DFT results

[RPBE] N diffusion along the coincidence interface of Cu(111) with Ti(0001), CSL-type match of 4:3 surface cells, in-plane rotation 30°, Ti strain -0.6% and -0.6% (remark: the same calculation in r2SCAN missed its lab check; an idealized interface; metastable, as the host can rebuild around the defect): energy of substitutional N above the most favourable N configuration there = 0.96 eV
[DFT (PBEsol)] N diffusion along the coincidence interface of Ru(0001) with Si-terminated 3C-SiC(111), 4:3 surface unit cells, twist angle 30°, in-plane strain in SiC of 1.4% and 1.4% (remark: the same calculation in r2SCAN missed its lab check; an idealized interface): energy of substitutional N above the most favourable N configuration there = 1.63 eV, interstitial N energy relative to the most stable N site there = 0.00 eV
[DFT (r2SCAN)] grain boundary diffusion of N along the Σ5 (210)[001] symmetric tilt grain boundary in fcc Au (remark: this method missed its lab check): energy of substitutional N above the most favourable N configuration there = 0.08 eV, interstitial N energy relative to the most stable N site there = 0.00 eV